Calculated properties

Compound & Space group & System & Functional & Average lattice thermal conductivity at room temperature from the Boltzmann transport equation with a machine-learned potential [W m-1 K-1] & κ_L along the highest-κ_L direction (BTE, MLIP, 300 K) [W m-1 K-1] & Lattice contribution to the thermal conductivity at room temperature, minimized over direction (Boltzmann equation, ML interatomic potential) [W m-1 K-1] & max/min LTC anisotropy at room temperature (MLIP-BTE) & Isotopically pure mean κ_L at room temperature (MLIP, BTE) [W m-1 K-1] & Mode-averaged relative phonon linewidth ⟨Γ/ω⟩ (MLFF + BTE, 300 K) [%] \\
\hline
Rb2TeSe2 & Cmc21 & temperature: 300 & Boltzmann equation in PET-MAD, on a structure that the potential relaxed and DFT didn't & 0.54 & 0.64 & 0.42 & 1.54 & 0.55 & 4.3 \\
LiPbIO6 & P-31c & temperature: 300 & Boltzmann equation in PET-MAD, on a structure that the potential relaxed and DFT didn't & 9.08 & 11.63 & 7.80 & 1.49 & 9.10 & 1.9 \\